{"formula": "NaTlS", "sg": "P3m1", "xc": "RPA@r²SCAN", "formation energy [eV per atom]": -0.84}
{"formula": "CaSn2N2", "sg": "R-3m", "xc": "SevenNet-l3i5+D3(BJ) (machine-learned potential)", "remark": "doubtful: it relaxed to a cell whose proportions differ from the given one's by over 8%", "formation energy [eV per atom]": -0.54}
{"formula": "MgYPdAg", "sg": "F-43m", "xc": "SevenNet-l3i5 (machine-learned potential)", "formation energy [eV per atom]": -0.57}
{"formula": "RhPtAl2", "sg": "Cmmm", "xc": "r²SCAN+SOC", "formation energy [eV per atom]": -1.05}
{"formula": "TaNiGa", "sg": "P-6m2", "xc": "r²SCAN", "formation energy [eV per atom]": -0.31}
{"formula": "YScAg4", "sg": "Cmmm", "xc": "SCAN", "formation energy [eV per atom]": -0.37}
{"formula": "PbSi3Ge4", "sg": "R3m", "xc": "LDA", "remark": "doubtful: it includes the strain energy of another functional's geometry", "formation energy [eV per atom]": 0.15}
{"formula": "Cu2ZnIn2Se5", "sg": "Cm", "xc": "PBEsol", "formation energy [eV per atom]": -0.45}
{"formula": "Ti4Cr4C3N", "sg": "I4mm", "xc": "BEEF-vdW", "formation energy [eV per atom]": -0.70}
{"formula": "Al5AgSe8", "sg": "F-43m", "xc": "PET-MAD-S 1.6 (machine-learned potential)", "formation energy [eV per atom]": -0.88}
{"formula": "B4N2PAs", "sg": "P3m1", "xc": "rSCAN", "formation energy [eV per atom]": -0.10}
{"formula": "Ti4RuCu", "sg": "P4/mmm", "xc": "LDA", "formation energy [eV per atom]": -0.31}
{"formula": "NaScPb2O6", "sg": "R3", "xc": "MS2", "remark": "doubtful: it includes the strain energy of another functional's geometry", "formation energy [eV per atom]": -1.77}
{"formula": "BaBi", "sg": "P-6m2", "xc": "PBEsol", "formation energy [eV per atom]": -0.87}
{"formula": "Sn4SeTe3", "sg": "R-3m", "xc": "PBEsol", "formation energy [eV per atom]": -0.33}
{"formula": "Sn3Ge11", "sg": "R3m", "xc": "PET-OMAD-S (machine-learned potential)", "formation energy [eV per atom]": 0.04}